DFT results

Al(C2H5)3Cl* → Al(C2H5)2Cl* + C2H5* on aluminum-terminated D0₂₃-phase ZrAl3(110) was studied in optB88-vdW//rev-vdW-DF2 (remark: the same calculation in rev-vdW-DF2 missed its lab check), where its activation energy (E_a) relative to the adsorbed reactant state equals 0.47 eV.